Formula  Symmetry  Theory  Result
Zr4S3SeTe4  P3m1  rVV10  c33 37.96 GPa; c44 6.68 GPa; Poisson's ratio (Voigt–Reuss–Hill average) 0.288
Rb2TaSBr5  I4mm  GGA-PBEsol  c33 18.03 GPa; c44 7.74 GPa; Poisson's ratio (Voigt–Reuss–Hill average) 0.280; longitudinal acoustic velocity (polycrystalline average) 2.186 km/s; S-wave velocity of the polycrystalline material 1.209 km/s; θ_D from elastic constants 127.2 K
LiAgSO4  I-4  GGA-PBEsol  c33 58.50 GPa; c44 13.45 GPa; Poisson's ratio (Voigt–Reuss–Hill average) 0.391; longitudinal acoustic velocity (polycrystalline average) 4.218 km/s; S-wave velocity of the polycrystalline material 1.787 km/s; θ_D from elastic constants 251.0 K
In2AlPSb2  I-4m2  GGA-PBEsol  c33 77.38 GPa; c44 33.71 GPa; Poisson's ratio (Voigt–Reuss–Hill average) 0.286; Vickers hardness H_V from an empirical formula 3.986 GPa; longitudinal acoustic velocity (polycrystalline average) 4.211 km/s; S-wave velocity of the polycrystalline material 2.305 km/s
Y2ZnGeO6  R3  LDA  c33 134.8 GPa; c44 56.88 GPa; Poisson's ratio (Voigt–Reuss–Hill average) 0.306; longitudinal acoustic velocity (polycrystalline average) 5.986 km/s; S-wave velocity of the polycrystalline material 3.163 km/s; θ_D from elastic constants 473.9 K
SrSc2HfO6  P-3m1  GGA-PBEsol  c33 261.6 GPa; c44 46.62 GPa; Poisson's ratio (Voigt–Reuss–Hill average) 0.350; longitudinal acoustic velocity (polycrystalline average) 6.266 km/s; S-wave velocity of the polycrystalline material 3.006 km/s; θ_D from elastic constants 424.0 K
Sc2O2Te  P-3m1  r²SCAN  c33 220.8 GPa; c44 78.29 GPa; Poisson's ratio (Voigt–Reuss–Hill average) 0.264; longitudinal acoustic velocity (polycrystalline average) 6.318 km/s; S-wave velocity of the polycrystalline material 3.579 km/s; θ_D from elastic constants 470.3 K
Sr2CoAuN  P4/mmm  GGA-PBEsol  c33 286.6 GPa; c44 28.52 GPa; Poisson's ratio (Voigt–Reuss–Hill average) 0.277; longitudinal acoustic velocity (polycrystalline average) 4.217 km/s; S-wave velocity of the polycrystalline material 2.344 km/s; θ_D from elastic constants 286.5 K
LaIrGa5  P4/mmm  GGA-PBEsol  c33 172.8 GPa; c44 58.97 GPa; Poisson's ratio (Voigt–Reuss–Hill average) 0.251; longitudinal acoustic velocity (polycrystalline average) 4.518 km/s; S-wave velocity of the polycrystalline material 2.605 km/s; θ_D from elastic constants 322.5 K
V3MoN4  P-6m2  GGA-PBEsol  c33 917.4 GPa; c44 260.1 GPa; Poisson's ratio (Voigt–Reuss–Hill average) 0.200; longitudinal acoustic velocity (polycrystalline average) 10.05 km/s; S-wave velocity of the polycrystalline material 6.160 km/s; θ_D from elastic constants 982.9 K
LaNiCuSi  P-6m2  GGA-PBEsol  c33 137.2 GPa; c44 25.55 GPa; Poisson's ratio (Voigt–Reuss–Hill average) 0.332; longitudinal acoustic velocity (polycrystalline average) 4.757 km/s; S-wave velocity of the polycrystalline material 2.386 km/s; θ_D from elastic constants 306.2 K
In3PSb2  P3m1  LDA  c33 97.55 GPa; c44 21.71 GPa; Poisson's ratio (Voigt–Reuss–Hill average) 0.299; Vickers hardness H_V from an empirical formula 3.639 GPa; longitudinal acoustic velocity (polycrystalline average) 3.881 km/s; S-wave velocity of the polycrystalline material 2.078 km/s
LaPt4Zn2  I4/mmm  GGA-PBEsol  c33 257.0 GPa; c44 27.89 GPa; Poisson's ratio (Voigt–Reuss–Hill average) 0.408; longitudinal acoustic velocity (polycrystalline average) 3.731 km/s; S-wave velocity of the polycrystalline material 1.473 km/s; θ_D from elastic constants 193.3 K
SrMg3La2  P4/mmm  GGA-PBEsol  c33 41.80 GPa; c44 30.54 GPa; Drude ħω_p (rms average over x, y and z) 2.764 eV; Drude plasma frequency for light polarized in the basal plane 2.830 eV; free-carrier plasma energy in the c direction 2.626 eV; direction-averaged resistivity scaling figure of merit (ρ_0λ) 20.69 10⁻¹⁶ Ω m²
NaBaTa2O6  P4/mmm  GGA-PBEsol  c33 418.3 GPa; c44 83.28 GPa; Poisson's ratio (Voigt–Reuss–Hill average) 0.268; longitudinal acoustic velocity (polycrystalline average) 6.601 km/s; S-wave velocity of the polycrystalline material 3.715 km/s; θ_D from elastic constants 524.4 K
HfZrTa2Si2  I4mm  HSE06  c33 359.2 GPa; c44 98.56 GPa; Poisson's ratio (Voigt–Reuss–Hill average) 0.296
NbWS2Te2  P-6m2  rVV10  c33 54.35 GPa; c44 12.76 GPa; Poisson's ratio (Voigt–Reuss–Hill average) 0.273
LiLaCoAl2  P4/mmm  GGA-PBEsol  c33 137.9 GPa; c44 35.37 GPa; Poisson's ratio (Voigt–Reuss–Hill average) 0.232; longitudinal acoustic velocity (polycrystalline average) 5.483 km/s; S-wave velocity of the polycrystalline material 3.239 km/s; θ_D from elastic constants 401.3 K
VCr2SiC4  P3m1  HSE06  c33 294.4 GPa; c44 75.18 GPa; Poisson's ratio (Voigt–Reuss–Hill average) 0.341; longitudinal acoustic velocity (polycrystalline average) 8.546 km/s; S-wave velocity of the polycrystalline material 4.201 km/s; θ_D from elastic constants 647.6 K
MgLaPd2  P4/mmm  GGA-PBEsol  c33 162.7 GPa; c44 21.69 GPa; Drude ħω_p (rms average over x, y and z) 5.040 eV; Drude plasma frequency for light polarized in the basal plane 4.724 eV; free-carrier plasma energy in the c direction 5.619 eV; direction-averaged resistivity scaling figure of merit (ρ_0λ) 12.61 10⁻¹⁶ Ω m²
Zr3Cu4Ga2  P-62m  GGA-PBEsol  c33 167.2 GPa; c44 100.5 GPa; Poisson's ratio (Voigt–Reuss–Hill average) 0.324; longitudinal acoustic velocity (polycrystalline average) 5.218 km/s; S-wave velocity of the polycrystalline material 2.665 km/s; θ_D from elastic constants 355.7 K
Cd4SnSe5  I4/mmm  GGA-PBEsol  c33 128.3 GPa; c44 24.96 GPa; Poisson's ratio (Voigt–Reuss–Hill average) 0.309; longitudinal acoustic velocity (polycrystalline average) 3.913 km/s; S-wave velocity of the polycrystalline material 2.056 km/s; θ_D from elastic constants 240.7 K
CdZn4S4Se  I-4m2  LDA  c33 106.8 GPa; c44 41.98 GPa; Poisson's ratio (Voigt–Reuss–Hill average) 0.326; longitudinal acoustic velocity (polycrystalline average) 5.027 km/s; S-wave velocity of the polycrystalline material 2.553 km/s; θ_D from elastic constants 312.0 K
Ta3HfV2C6  P4mm  GGA-PBEsol  c33 689.9 GPa; c44 178.9 GPa; Poisson's ratio (Voigt–Reuss–Hill average) 0.215; longitudinal acoustic velocity (polycrystalline average) 7.146 km/s; S-wave velocity of the polycrystalline material 4.308 km/s; θ_D from elastic constants 647.3 K
TaNi6Cd  P4/mmm  GGA-PBEsol  c33 272.9 GPa; c44 120.1 GPa; Poisson's ratio (Voigt–Reuss–Hill average) 0.310; longitudinal acoustic velocity (polycrystalline average) 5.397 km/s; S-wave velocity of the polycrystalline material 2.829 km/s; θ_D from elastic constants 410.6 K
TaRu2RhAl2  P4mm  GGA-PBEsol  c33 356.0 GPa; c44 106.2 GPa; Drude ħω_p (rms average over x, y and z) 3.393 eV; Drude plasma frequency for light polarized in the basal plane 3.863 eV; free-carrier plasma energy in the c direction 2.164 eV; direction-averaged resistivity scaling figure of merit (ρ_0λ) 16.86 10⁻¹⁶ Ω m²
Ba2PdCu  R3m  GGA-PBEsol  c33 22.63 GPa; c44 3.14 GPa; Poisson's ratio (Voigt–Reuss–Hill average) 0.329; longitudinal acoustic velocity (polycrystalline average) 2.344 km/s; S-wave velocity of the polycrystalline material 1.184 km/s; θ_D from elastic constants 121.0 K
SrCaS2O8  P-3m1  GGA-PBEsol  c33 87.89 GPa; c44 32.52 GPa; Poisson's ratio (Voigt–Reuss–Hill average) 0.325; longitudinal acoustic velocity (polycrystalline average) 5.608 km/s; S-wave velocity of the polycrystalline material 2.857 km/s; θ_D from elastic constants 388.9 K
Ti2PdAg  P4/mmm  GGA-PBEsol  c33 209.0 GPa; c44 81.42 GPa; Poisson's ratio (Voigt–Reuss–Hill average) 0.338; longitudinal acoustic velocity (polycrystalline average) 5.157 km/s; S-wave velocity of the polycrystalline material 2.552 km/s; θ_D from elastic constants 341.2 K
WCrN  P4/nmm  HSE12s  c33 616.3 GPa; c44 137.2 GPa; Poisson's ratio (Voigt–Reuss–Hill average) 0.278; longitudinal acoustic velocity (polycrystalline average) 6.881 km/s; S-wave velocity of the polycrystalline material 3.814 km/s; θ_D from elastic constants 580.5 K
palladium dioxide (PdO2)  R-3m  rVV10  c33 58.70 GPa; c44 12.83 GPa; Poisson's ratio (Voigt–Reuss–Hill average) 0.282
Ga4CO4  I-4  HISS  c33 183.3 GPa; c44 97.50 GPa; Poisson's ratio (Voigt–Reuss–Hill average) 0.290; longitudinal acoustic velocity (polycrystalline average) 6.399 km/s; S-wave velocity of the polycrystalline material 3.479 km/s; θ_D from elastic constants 494.5 K